Calculations on AgAsSe3F6 [C2/m] with r²SCAN+rVV10 shifted to the HSE06 gap yield a photon energy hν at the 1 per micron onset of direct absorption of 2.98 eV, a computed onset energy in excess of the band gap E$_{g}$ of 0.23 eV, a photon energy hν at the 10 per micron onset of direct absorption of 3.32 eV, an α$_{dir}$(589 nm) of 0.00 per μm and an ideal PCE at 0.5 μm absorber thickness (direct transitions only) of 4.6 %.
With r²SCAN shifted to the HSE06 gap, we obtain for GaLiH$_{3}$ [P2$_{1}$/c] a photon energy hν at the 1 per micron onset of direct absorption of 4.69 eV, a computed onset energy in excess of the band gap E$_{g}$ of 0.73 eV, a photon energy hν at the 10 per micron onset of direct absorption of 4.92 eV, an α$_{dir}$(589 nm) of 0.00 per μm and an ideal PCE at 0.5 μm absorber thickness (direct transitions only) of 0.0 %.
With r²SCAN shifted to the HSE06 gap, we obtain for TiRb$_{3}$F$_{7}$ [P4/mbm] a photon energy hν at the 1 per micron onset of direct absorption of 5.34 eV, a computed onset energy in excess of the band gap E$_{g}$ of 0.05 eV, a photon energy hν at the 10 per micron onset of direct absorption of 7.42 eV, an α$_{dir}$(589 nm) of 0.00 per μm and an ideal PCE at 0.5 μm absorber thickness (direct transitions only) of 0.0 %.
Calculations on FrBrF$_{4}$ [Immm] with r²SCAN shifted to the HSE06 gap yield a photon energy hν at the 1 per micron onset of direct absorption of 5.58 eV, a computed onset energy in excess of the band gap E$_{g}$ of 0.44 eV, a photon energy hν at the 10 per micron onset of direct absorption of 6.62 eV, an α$_{dir}$(589 nm) of 0.00 per μm and an ideal PCE at 0.5 μm absorber thickness (direct transitions only) of 0.0 %.
With r²SCAN shifted to the HSE06 gap, we obtain for GaBi$_{25}$O$_{39}$ [P1] a photon energy hν at the 1 per micron onset of direct absorption of 3.77 eV, a computed onset energy in excess of the band gap E$_{g}$ of 0.34 eV, a photon energy hν at the 10 per micron onset of direct absorption of 4.01 eV, an α$_{dir}$(589 nm) of 0.00 per μm and an ideal PCE at 0.5 μm absorber thickness (direct transitions only) of 0.4 %.
With r²SCAN shifted to the HSE06 gap, we obtain for NaKRb$_{2}$O$_{2}$ [Ibam] a photon energy hν at the 1 per micron onset of direct absorption of 3.51 eV, a computed onset energy in excess of the band gap E$_{g}$ of 0.30 eV, a photon energy hν at the 10 per micron onset of direct absorption of 4.27 eV, an α$_{dir}$(589 nm) of 0.00 per μm and an ideal PCE at 0.5 μm absorber thickness (direct transitions only) of 1.2 %.
With r²SCAN+rVV10 shifted to the HSE06 gap, we obtain for C$_{13}$H$_{12}$O$_{5}$ [P2$_{1}$] a photon energy hν at the 1 per micron onset of direct absorption of 4.47 eV, a computed onset energy in excess of the band gap E$_{g}$ of 0.18 eV, a photon energy hν at the 10 per micron onset of direct absorption of 5.36 eV, an α$_{dir}$(589 nm) of 0.00 per μm and an ideal PCE at 0.5 μm absorber thickness (direct transitions only) of 0.0 %.
With r²SCAN shifted to the HSE06 gap, we obtain for ZrGaLaO$_{5}$ [C2/c] a photon energy hν at the 1 per micron onset of direct absorption of 6.01 eV, a computed onset energy in excess of the band gap E$_{g}$ of 0.15 eV, a photon energy hν at the 10 per micron onset of direct absorption of 6.42 eV, an α$_{dir}$(589 nm) of 0.00 per μm and an ideal PCE at 0.5 μm absorber thickness (direct transitions only) of 0.0 %.
Calculations on orthorhombic perovskite strontium zirconium trioxide [Pnma] with r²SCAN shifted to the HSE06 gap yield a photon energy hν at the 1 per micron onset of direct absorption of 5.49 eV, a computed onset energy in excess of the band gap E$_{g}$ of 0.18 eV, a photon energy hν at the 10 per micron onset of direct absorption of 5.78 eV, an α$_{dir}$(589 nm) of 0.00 per μm and an ideal PCE at 0.5 μm absorber thickness (direct transitions only) of 0.0 %.
With r²SCAN+rVV10 shifted to the HSE06 gap, we obtain for GdO(NO3) [Aem2] a photon energy hν at the 1 per micron onset of direct absorption of 5.08 eV, a computed onset energy in excess of the band gap E$_{g}$ of 0.37 eV, a photon energy hν at the 10 per micron onset of direct absorption of 5.58 eV, an α$_{dir}$(589 nm) of 0.00 per μm and an ideal PCE at 0.5 μm absorber thickness (direct transitions only) of 0.0 %.
With r²SCAN+rVV10 shifted to the HSE06 gap, we obtain for KIn(C$_{2}$O$_{4}$)$_{2}$·4H$_{2}$O [I4$_{1}$/a] a photon energy hν at the 1 per micron onset of direct absorption of 5.58 eV, a computed onset energy in excess of the band gap E$_{g}$ of 0.10 eV, a photon energy hν at the 10 per micron onset of direct absorption of 6.50 eV, an α$_{dir}$(589 nm) of 0.00 per μm and an ideal PCE at 0.5 μm absorber thickness (direct transitions only) of 0.0 %.
With r²SCAN shifted to the HSE06 gap, we obtain for Mg$_{2}$Na$_{14}$O$_{9}$ [P$\bar{3}$] a photon energy hν at the 1 per micron onset of direct absorption of 3.53 eV, a computed onset energy in excess of the band gap E$_{g}$ of 0.08 eV, a photon energy hν at the 10 per micron onset of direct absorption of 4.08 eV, an α$_{dir}$(589 nm) of 0.00 per μm and an ideal PCE at 0.5 μm absorber thickness (direct transitions only) of 1.1 %.
Calculations on Tutton salt (NH$_{4}$)$_{2}$Ni(SO$_{4}$)$_{2}$·6H$_{2}$O with r²SCAN+U+rVV10 shifted to the HSE06 gap yield a photon energy hν at the 1 per micron onset of direct absorption of 6.84 eV, a computed onset energy in excess of the band gap E$_{g}$ of 0.33 eV, a photon energy hν at the 10 per micron onset of direct absorption of 8.14 eV, an α$_{dir}$(589 nm) of 0.00 per μm and an ideal PCE at 0.5 μm absorber thickness (direct transitions only) of 0.0 %.
Calculations on RbCuInF6 [Imma] with r²SCAN shifted to the HSE06 gap yield a photon energy hν at the 1 per micron onset of direct absorption of 4.64 eV, a computed onset energy in excess of the band gap E$_{g}$ of 0.16 eV, a photon energy hν at the 10 per micron onset of direct absorption of 6.11 eV, an α$_{dir}$(589 nm) of 0.00 per μm and an ideal PCE at 0.5 μm absorber thickness (direct transitions only) of 0.0 %.
Calculations on C$_{16}$H$_{18}$Cl$_{2}$O$_{2}$Sn [P$\bar{1}$] with r²SCAN+rVV10 shifted to the HSE06 gap yield a photon energy hν at the 1 per micron onset of direct absorption of 4.34 eV, a computed onset energy in excess of the band gap E$_{g}$ of 0.09 eV, a photon energy hν at the 10 per micron onset of direct absorption of 4.40 eV, an α$_{dir}$(589 nm) of 0.00 per μm and an ideal PCE at 0.5 μm absorber thickness (direct transitions only) of 0.0 %.
Calculations on CdHF$_{3}$ [P2$_{1}$/c] with r²SCAN shifted to the HSE06 gap yield a photon energy hν at the 1 per micron onset of direct absorption of 6.51 eV, a computed onset energy in excess of the band gap E$_{g}$ of 0.44 eV, a photon energy hν at the 10 per micron onset of direct absorption of 7.21 eV, an α$_{dir}$(589 nm) of 0.00 per μm and an ideal PCE at 0.5 μm absorber thickness (direct transitions only) of 0.0 %.
Calculations on ordered Mg$_{0.25}$Cd$_{0.75}$Br$_{2}$ [R$\bar{3}$m] with r²SCAN+rVV10 shifted to the HSE06 gap yield a photon energy hν at the 1 per micron onset of direct absorption of 4.39 eV, a computed onset energy in excess of the band gap E$_{g}$ of 0.22 eV, a photon energy hν at the 10 per micron onset of direct absorption of 5.11 eV, an α$_{dir}$(589 nm) of 0.00 per μm and an ideal PCE at 0.5 μm absorber thickness (direct transitions only) of 0.0 %.
Calculations on La$_{2}$AtBr$_{5}$ [Pm] with r²SCAN+rVV10 shifted to the HSE06 gap yield a photon energy hν at the 1 per micron onset of direct absorption of 4.04 eV, a computed onset energy in excess of the band gap E$_{g}$ of 0.15 eV, a photon energy hν at the 10 per micron onset of direct absorption of 4.17 eV, an α$_{dir}$(589 nm) of 0.00 per μm and an ideal PCE at 0.5 μm absorber thickness (direct transitions only) of 0.0 %.
With r²SCAN shifted to the HSE06 gap, we obtain for KZn4(PO4)3 [Pccn] a photon energy hν at the 1 per micron onset of direct absorption of 6.52 eV, a computed onset energy in excess of the band gap E$_{g}$ of 0.97 eV, a photon energy hν at the 10 per micron onset of direct absorption of 7.14 eV, an α$_{dir}$(589 nm) of 0.00 per μm and an ideal PCE at 0.5 μm absorber thickness (direct transitions only) of 0.0 %.
With r²SCAN shifted to the HSE06 gap, we obtain for Cs4PbMg3F12 [R-3m] a photon energy hν at the 1 per micron onset of direct absorption of 7.15 eV, a computed onset energy in excess of the band gap E$_{g}$ of 0.42 eV, a photon energy hν at the 10 per micron onset of direct absorption of 7.24 eV, an α$_{dir}$(589 nm) of 0.00 per μm and an ideal PCE at 0.5 μm absorber thickness (direct transitions only) of 0.0 %.
Calculations on C$_{7}$H$_{5}$F$_{2}$NO [P2$_{1}$] with r²SCAN+rVV10 shifted to the HSE06 gap yield a photon energy hν at the 1 per micron onset of direct absorption of 5.01 eV, a computed onset energy in excess of the band gap E$_{g}$ of 0.22 eV, a photon energy hν at the 10 per micron onset of direct absorption of 5.10 eV, an α$_{dir}$(589 nm) of 0.00 per μm and an ideal PCE at 0.5 μm absorber thickness (direct transitions only) of 0.0 %.
Calculations on ordered MnI$_{1.5}$Br$_{0.5}$ [P3m1] with r²SCAN+U+rVV10 shifted to the HSE06 gap yield a photon energy hν at the 1 per micron onset of direct absorption of 3.99 eV, a computed onset energy in excess of the band gap E$_{g}$ of 0.86 eV, a photon energy hν at the 10 per micron onset of direct absorption of 4.42 eV, an α$_{dir}$(589 nm) of 0.00 per μm and an ideal PCE at 0.5 μm absorber thickness (direct transitions only) of 0.1 %.
With r²SCAN+rVV10 shifted to the HSE06 gap, we obtain for C$_{14}$H$_{14}$O$_{3}$ [P2$_{1}$] a photon energy hν at the 1 per micron onset of direct absorption of 3.90 eV, a computed onset energy in excess of the band gap E$_{g}$ of 0.09 eV, a photon energy hν at the 10 per micron onset of direct absorption of 3.90 eV, an α$_{dir}$(589 nm) of 0.00 per μm and an ideal PCE at 0.5 μm absorber thickness (direct transitions only) of 0.1 %.
Calculations on ordered Rb$_{0.5}$Li$_{1.5}$S [C2/m] with r²SCAN shifted to the HSE06 gap yield a photon energy hν at the 1 per micron onset of direct absorption of 4.22 eV, a computed onset energy in excess of the band gap E$_{g}$ of 0.08 eV, a photon energy hν at the 10 per micron onset of direct absorption of 4.98 eV, an α$_{dir}$(589 nm) of 0.00 per μm and an ideal PCE at 0.5 μm absorber thickness (direct transitions only) of 0.0 %.